Computed values

[PBEsol] ordered Ta0.5Nb0.5C [R3m]: lowest zone-centre optic mode frequency (negative when imaginary) = 166.2 cm⁻¹
[PBEsol] Mg2AgInS4 [Cm]: lowest zone-centre optic mode frequency (negative when imaginary) = 30.31 cm⁻¹
[PBEsol] In2S2Se [C2/c]: lowest zone-centre optic mode frequency (negative when imaginary) = 55.52 cm⁻¹
[MACE-MPA-0 (machine-learned potential)] Hf2ZrC2N [P3m1]: lowest zone-centre optic mode frequency (negative when imaginary) = 100.8 cm⁻¹
[PET-OMat-S (machine-learned potential)] SrMnNiGe2 [I-4m2]: lowest zone-centre optic mode frequency (negative when imaginary) = 120.8 cm⁻¹
[PBEsol] SrLaAuGe [F-43m]: lowest zone-centre optic mode frequency (negative when imaginary) = 54.16 cm⁻¹
[PBEsol] SrCo2Ga5 [Immm]: lowest zone-centre optic mode frequency (negative when imaginary) = 47.41 cm⁻¹
[EAM (force field)] Co3PtNi2 [I4_1/amd]: lowest zone-centre optic mode frequency (negative when imaginary) = 75.25 cm⁻¹
[PBEsol] Zr4WZn3 [P4/mmm]: lowest zone-centre optic mode frequency (negative when imaginary) = 68.88 cm⁻¹
[PBEsol] Sc6SiSe3S2 [C2/m]: lowest zone-centre optic mode frequency (negative when imaginary) = 111.7 cm⁻¹
[PBEsol] CaCo2Si2N [I4/mmm]: lowest zone-centre optic mode frequency (negative when imaginary) = 143.3 cm⁻¹
[PBEsol] Ag8Ge [I4/mmm]: lowest zone-centre optic mode frequency (negative when imaginary) = 82.25 cm⁻¹
[PBEsol] PbSnSSe [Cm]: lowest zone-centre optic mode frequency (negative when imaginary) = 33.07 cm⁻¹
[PBEsol] CaLa4Au5 [P4/mmm]: lowest zone-centre optic mode frequency (negative when imaginary) = 23.72 cm⁻¹
[PBEsol] Ti8Ta [I4/mmm]: lowest zone-centre optic mode frequency (negative when imaginary) = 104.1 cm⁻¹
[PET-OMat-S (machine-learned potential)] LaPtPdGa2 [P4/nmm]: lowest zone-centre optic mode frequency (negative when imaginary) = 50.71 cm⁻¹
[PBEsol] Mg3Y3PdCu2 [P-62m]: lowest zone-centre optic mode frequency (negative when imaginary) = 86.93 cm⁻¹
[PBEsol] Y2Co2Ga [Cmmm]: lowest zone-centre optic mode frequency (negative when imaginary) = 107.9 cm⁻¹
[SevenNet-l3i5 (machine-learned potential)] MgZnSi2O6 [C2/c]: lowest zone-centre optic mode frequency (negative when imaginary) = 96.55 cm⁻¹
[PET-OMat-S (machine-learned potential)] Co3CuAl2 [P3m1]: lowest zone-centre optic mode frequency (negative when imaginary) = 68.70 cm⁻¹
[PBEsol] TiCuB [Cmcm]: lowest zone-centre optic mode frequency (negative when imaginary) = 186.6 cm⁻¹
[PET-OMAD-S (machine-learned potential)] Zr2Mo2C3 [R3m]: lowest zone-centre optic mode frequency (negative when imaginary) = 73.23 cm⁻¹
[PBEsol] Fr3As [P63/mmc]: lowest zone-centre optic mode frequency (negative when imaginary) = 21.84 cm⁻¹
[PBEsol] VMoP2 [P-3m1]: lowest zone-centre optic mode frequency (negative when imaginary) = 227.7 cm⁻¹